Simulation summary

aluminum interstitial in amorphous In2O3 (charge +3, Fermi level at mid-gap, mean over cells' lowest sites) was studied in r2SCAN+rVV10 on r2SCAN geometries (remark: not checked against measurements; a learned potential made the glass), where its heat of solution relative to bulk Al equals -7.56 eV and its incorporation energy relative to an isolated Al atom equals -11.29 eV.
ScAu4 [I4/m] (r2SCAN structure) was studied in r2SCAN + Boltzmann transport with a constant relaxation time (remark: this method missed its lab check on Hall coefficients for a constant mean free path; a component's sign depends on the scattering that is assumed), where its weak-field ordinary Hall coefficient at 295 K with the magnetic field along the a axis equals 2.09 ×10⁻¹⁰ m³/C, its normal Hall coefficient at 295 K in a weak magnetic field parallel to c (negative for n-type conduction) equals -0.959 ×10⁻¹⁰ m³/C and its ordinary RH at 295 K (low-field limit, directional average, negative if electron-like) equals 1.07 ×10⁻¹⁰ m³/C.
Within harmonic transition-state theory on rev-vdW-DF2, the reaction TiBr* → Ti* + Br* on Al-terminated γ-TiAl(110) (remark: this method missed its lab check on barriers) is found to have a log10 kf(200 °C) in s⁻¹ of 2.6, a log10 kf(300 °C) in s⁻¹ of 4.3, a log10 kf(400 °C) in s⁻¹ of 5.5 and a log10 of the reverse reaction rate per site in s⁻¹ at unit coverages and 300 °C of 11.9.
An F atom (bonded to C; one of 5 alike) of intact adsorbed hexafluoroacetylacetone (enol) on hydroxylated (-111) surface of monoclinic HfO2 with 2.3 terminal and 2.3 bridging OH groups per nm² (coverage 0.76 per nm²) was studied in r2SCAN ΔSCF on r2SCAN+rVV10 geometries (remark: its lab check passed, but had no case like this; at best metastable, as a reacted form is lower; a bond of the surface opens), where its F 1s binding energy (referenced to the vacuum level of the adsorbate-free surface, calibrated to one measured line) equals 693.55 eV.
Within spin-polarized r2SCAN+rVV10 on geometries relaxed without spin, a shorted capacitor of polar (Pca21) Hf0.5Zr0.5O2 (001) between Ti-ended TiN(111) electrodes (8 cation planes thick, ordered alloy, at -1% biaxial strain, rock-salt TiN strained to fit the film, abrupt single-domain model, polarization counted from cubic fluorite) (remark: the same calculation in HSE06 missed its lab check) is found to have an electron barrier Φe at the interface with negative bound polarization charge of 1.00 eV, a conduction-band offset from the electrode Fermi level (P toward the interface) of 0.90 eV, a hole barrier height for polarization directed away from the interface of 3.65 eV and a p-type SBH (polarization into the interface) of 3.75 eV.
Within HSE06 on r2SCAN+rVV10 geometries, non-polar orthorhombic (Pbcn) HfO2 with Ta on 12.5% of the cation sites and compensating vacancies on 3.12% of the cation sites (stress-free, one quasi-random Hf27Ta4O64 cell) (remark: not checked against measurements) is found to have a ΔE_HOMO relative to the polar Pca2_1 phase, aligned at the anions of -0.24 eV and a conduction-band-minimum shift from the polar Pca21 phase's value, anion-aligned of 0.32 eV.
AlH(CH3)2Cl* → Al(CH3)2Cl* + H* on the Al-terminated θ-CuAl2(001) surface was studied in r2SCAN+rVV10//rev-vdW-DF2 (remark: the same calculation in rev-vdW-DF2 missed its lab check; an adsorbate has partly split), where its activation energy from the adsorbed reactant equals 0.36 eV.
NEt3 adsorbed on α-cristobalite SiO2(101) with 4.9 single silanols per nm² (coverage 0.61 per nm², intact) was studied in r2SCAN+rVV10, where its minimum H-bond length, surface O-H···N (H···acceptor distance) equals 1.51 Å and its largest adsorption-induced change in C-N bond length equals 0.021 Å.
Within harmonic transition-state theory on RPBE//rev-vdW-DF2, the surface dissociation step AlH(CH3)2Cl* + * → Al(CH3)2Cl* + H* on Al/Ni-terminated NiAl(110) (remark: the saddle is mainly another motion than the bond's breaking) is found to have a log10 kf(200 °C) in s⁻¹ of 11.4, a log10 kf(300 °C) in s⁻¹ of 11.6, a log10 kf(400 °C) in s⁻¹ of 11.7 and a log10 of the reverse reaction rate per site in s⁻¹ at unit coverages and 300 °C of 7.5.
an isolated neutral Y–Mo atom pair (lowest electronic state found, head-on collision, by centre-of-mass energy) was studied in scalar-relativistic CCSD(T) (remark: not checked against measurements), where its distance of closest approach at 3 eV equals 1.750 Å, its distance of closest approach at 10 eV equals 1.584 Å, its distance of closest approach at 30 eV equals 1.389 Å, its distance of closest approach at 100 eV equals 1.141 Å, its distance of closest approach at 300 eV equals 0.908 Å and its distance of closest approach at 1000 eV equals 0.657 Å.
Within RPBE//rev-vdW-DF2, the reaction H2* → 2 H* on Ru(0001) precovered with 1.9 dmbd per nm² (1.59 nm² cell, dmbd: 2,3-dimethylbutadiene) (remark: not checked against measurements; an adsorbed state may be short-lived) is found to have a ΔEr (each adsorbed species calculated separately) of -0.70 eV.
Within r2SCAN-D4/SMD//B3LYP-D4 with 12 explicit outer waters, the aqueous half-reaction [Cu(NH3)2(H2O)4]²⁺ + e⁻ ⇌ [Cu(NH3)2]⁺ + 4 H2O (remark: the method's mean absolute error on like measurements is 0.30 V) is found to have a standard half-cell reduction potential versus SHE of 0.11 V.